{"compound": "SrZn2N2", "space_group": "P-3m1", "system": "(11-20) surface, 3.6 Å film", "method": "LDA", "remark": "doubtful: it includes the strain energy of another functional's geometry", "E_surf [J/m^2]": 1.19}
{"compound": "Ti3NbAl2C2", "space_group": "P3m1", "method": "AM05", "DOS near EF (about ±0.4 eV) [states/eV per atom]": 0.383}
{"compound": "(11-20)-oriented AuPdSn2 surface", "space_group": "P-3m1", "system": "8.5 Å thick", "method": "PBE", "workfunction [eV]": 4.41}
{"compound": "Na4SiGeSO5", "space_group": "Cm", "method": "PBE", "remark": "doubtful", "hole effective mass (harmonic mean over directions) [m_0]": 4.257}
{"compound": "Rh2CoCu3Ni2", "space_group": "Fmm2", "method": "PBE", "net magnetic moment μ [μB per atom]": 0.47}
{"compound": "monoclinic InSe", "space_group": "C2/m", "system": "sheet, 1 layer", "method": "PBE+D3(BJ)", "ΔEf [eV per atom]": -0.32}
{"compound": "Ga6TeSe5", "space_group": "Cm", "method": "PBE+D3(BJ)", "hole effective mass (harmonic mean over directions) [m_0]": 0.190}
{"compound": "Y2BiO2", "space_group": "I4/mmm", "system": "N substituting for O, under -0.75% of biaxial strain in the (001) plane (on the ordered crystal's own axes), 1 in 10", "method": "PBEsol", "substitutional energy [eV]": 4.09}
{"compound": "(001)-oriented LiI surface", "space_group": "Fm-3m", "system": "11.8 Å thick", "method": "PBEsol", "E_surf [J/m^2]": 0.12}
{"compound": "TiW2CN2", "space_group": "P-6m2", "system": "neutral carbon on the nitrogen site (C_N), 24-atom supercell", "method": "r2SCAN", "mean outward relaxation of the nearest neighbours around the defect [Å]": -0.005, "maximum host-atom displacement [Å]": 0.012}
{"compound": "Al3AsSb2", "space_group": "Imm2", "method": "PET-OMat-S (machine-learned potential)", "remark": "without LO-TO splitting", "highest Γ-point phonon frequency [cm-1]": 334}
{"compound": "HfN", "space_group": "Fm-3m", "system": "Sn substituting for Hf, 1 in 16", "method": "PBE", "DOS near EF (about ±0.4 eV) [states/eV per atom]": 0.294}